Calculations on the RuAl film grown by thermal ALD from sequential RuO4 and Al(CH3)3 exposures, in that order, on Al-terminated RuAl(100) (doses: 10 Pa for 2 s then 100 Pa for 10 s, with 5 s purges) with a mean-field microkinetic model on optB88-vdW//rev-vdW-DF2 (worse than guessing on published processes) (remark: this model missed its lab check; saturation is unsure, as dense layers rebuild the surface; no growth of RuAl, with solid Al2O3 favoured; that may be false, as this functional puts deposition too far uphill; not yet steady) yield a net areal density of Al atoms added per cycle at 100 °C of 0.00 atoms/nm², a net areal density of Ru atoms added per cycle at 100 °C of 0.0076 atoms/nm², a net areal density of Al atoms added per cycle at 300 °C of -0.017 atoms/nm² and a net areal density of Ru atoms added per cycle at 300 °C of 0.00 atoms/nm².